DFT results

We ran HSE03 on the (010) surface of CsRbPdS2 (Imm2) (11.0 Å film) and found that its ionization energy is 4.33 eV.
When the (010) surface of Tl3SeF (P21/m) (8.4 Å film) is calculated with LDA, the ionization energy is 4.62 eV.
When a sheet of HfTiS2Se2 (P2/m) (1 layer) is calculated with r2SCAN, the ionization energy is 5.78 eV.
When the (110) surface of LiSb3O4Cl2 (Amm2) (5.6 Å film) is calculated with r2SCAN+rVV10 (remark: doubtful: the cell's symmetry or starting geometry may have kept it from a lower structure), the ionization energy is 5.41 eV.